crystal, symmetry, case, method, remark, result
Bi2BaO6, No. 70, -, r2SCAN meta-GGA, -, modulus of the bismuth nuclear quadrupole coupling e²Qq/h 144 MHz; highest zero-field quadrupole resonance frequency of the Bi nuclei 22.9 MHz
Sc3Te2Se2, No. 12, -, r²SCAN+rVV10, -, number of electrons in occupied 3d states per Sc atom 1.8; normalized first moment of the occupied Sc 3d projected density of states about E_F -3.49 eV; number of electrons in occupied 5s states per Te atom 1.7; normalized first moment of the occupied Te 5s projected density of states about E_F -12.22 eV; number of electrons in occupied 5p states per Te atom 4.7; normalized first moment of the occupied Te 5p projected density of states about E_F -3.78 eV
Ce2LiCs3Se6, No. 12, -, r²SCAN+rVV10, -, electron effective mass m_n* (density of states) 27 m_0; electron effective density of states (Nc) at room temperature 3.4e+21 per cm³; energy separation to the next conduction band 0.00 eV; hole effective mass 2.6 m_0; density of states effective mass of holes 7.6 m_0; VB effective density of states at room temperature 5.3e+20 per cm³
Mn5Si2O10, P21/c, -, r²SCAN+U, -, number of electrons in occupied 3d states per Mn atom 5.1; normalized first moment of the occupied Mn 3d projected density of states about the VBM -2.83 eV; number of electrons in occupied 3p states per Si atom 0.9; normalized first moment of the occupied Si 3p projected density of states about the VBM -5.73 eV; number of electrons in occupied 2p states per O atom 5.2; normalized first moment of the occupied O 2p projected density of states about the VBM -4.08 eV
Ca3SbP, No. 63, -, r²SCAN+rVV10, -, Pugh's ratio B/G 1.73; longitudinal acoustic velocity 5.04 km/s; transverse speed of sound 2.88 km/s; v_m 3.20 km/s; Θ_D 308 K; amorphous limit of the lattice thermal conductivity 0.63 W/(m K)
CaNiPdP2, I-4m2, -, r2SCAN meta-GGA, -, colour parameter L* 70; colour parameter a* 0.00; colour coordinate b* 2; chroma in the CIE L*a*b* colour space 2
Al2SrH8, No. 12, -, r2SCAN meta-GGA, -, energy above the ground-state hull 41 meV per atom; E_coh 2.76 eV per atom; volumetric mass density 1.90 g cm⁻³
Au14PdAs, No. 38, -, r2SCAN meta-GGA, -, volume per atom 17 Å3/atom
ZrTi3Rh6, P21/m, -, r2SCAN meta-GGA, -, worst-axis ρ_0λ 25.0 ×10⁻¹⁶ Ω m²
C10H10AgClN4O4S, P21212, -, r²SCAN+rVV10, -, theoretical min. direct gap 2.95 eV
V2TiNa2Se6, No. 2, -, r2SCAN meta-GGA, -, magnetic moment on the titanium atom 0.22 Bohr magnetons
FeSCl7, No. 14, -, r²SCAN+U+rVV10, -, hole effective mass along the b axis 15 m_0; effective mass of holes at an angle of 8° to [10−1] 16 m_0; effective mass of holes at 30° to the bc-plane normal 50 m_0
IrCa6Sr2, No. 225, -, r2SCAN meta-GGA, -, number of electrons in occupied 5d states per Ir atom 9.0; normalized first moment of the occupied Ir 5d projected density of states about E_F -2.12 eV
Sn4PdCo, No. 123, -, r2SCAN meta-GGA, -, electronic density of states at the Fermi level N(E_F) 0.39 per eV per atom
BaYB2O6, No. 15, -, r2SCAN meta-GGA, -, volume per atom 13 Å3/atom
TcOCl4, No. 14, -, r²SCAN+rVV10, -, avg. Bader charge (Tc) 2.04 e; avg. Bader charge (O) -0.54 e; avg. Bader charge (Cl) -0.38 e
La2ScAlO6, P21/c, -, r2SCAN meta-GGA, -, volume per atom 12 Å3/atom
ZrNi6Al, P4/mmm, -, r2SCAN meta-GGA, "metallic, and in good metals electrons carry most of the heat", Wiedemann–Franz estimate of κ_e at room temperature 41 W/(m K); Pugh's ratio B/G 2.19; longitudinal acoustic velocity 6.17 km/s; transverse speed of sound 3.29 km/s; v_m 3.67 km/s; Θ_D 479 K; amorphous limit of the lattice thermal conductivity 1.4 W/(m K)
Sn4Zn3MgCa2, No. 115, -, r2SCAN meta-GGA, -, elastic stiffness constant C11 78.7 GPa; elastic stiffness constant C12 48.3 GPa; elastic stiffness constant C13 27.3 GPa; elastic stiffness constant C33 115 GPa; elastic stiffness constant C44 25.4 GPa; elastic stiffness constant C66 18.9 GPa
C14H6CrO6S, P-1, -, r²SCAN+rVV10, -, heat of formation -0.3 eV per atom
CoMgP2O7, No. 5, -, HSE06 hybrid DFT, -, theoretical VBM–CBM gap 5.0 eV
CaY2F8, P4/mmm, -, r2SCAN meta-GGA, -, volume per atom 14 Å3/atom
Rh2YSb2, No. 129, antimony-121 Mössbauer spectra, r2SCAN meta-GGA, -, ⟨δ⟩ relative to InSb 1.94 mm/s
LaNiZnSn2, P4/nmm, -, r2SCAN meta-GGA, -, electronic density of states at the Fermi level N(E_F) 0.37 per eV per atom
BiMn2O6P, No. 62, -, r²SCAN+U, -, shear modulus 37.2 GPa; Young's modulus of elasticity 98.4 GPa; Poisson ratio 0.32; volumetric mass density 5.61 g cm⁻³; modulus of hydrostatic compression 87.9 GPa; universal anisotropy 0.86
SrCsBrCl2, No. 123, -, r²SCAN+rVV10, -, heat of formation -2.5 eV per atom
TlFrO, No. 12, -, r²SCAN+rVV10, -, m_h* (8° from a) 0.83 m_0; hole effective mass along the b axis 1.0 m_0; hole effective mass at 8° from the normal to the ab plane 8.3 m_0
NiTiHf, No. 63, -, r2SCAN meta-GGA, -, closest Hf–Ni contact distance 2.66 Å; closest Ti–Ni contact distance 2.70 Å
AgZr4Se8, R-3m, -, r²SCAN+rVV10, -, interband ε_2 at 3 eV 4.4; interband ε_2 at 5 eV 11
Ni3TaS4, No. 215, -, r2SCAN meta-GGA, -, total DOS at the Fermi energy calculated with SOC 0.33 per eV per atom; cohesive energy E_c including the spin-orbit interaction 4.75 eV per atom
MnIr4Ga3, Pmmm, -, r2SCAN meta-GGA, -, "volume dependence of the magnetic moment, ∂ln m/∂ln V 0.42; modulus of hydrostatic compression 239 GPa"
Ga8Ba3, No. 71, -, r2SCAN meta-GGA, -, nearest-neighbour Ga–Ga distance 2.54 Å; closest Ba–Ga contact distance 3.39 Å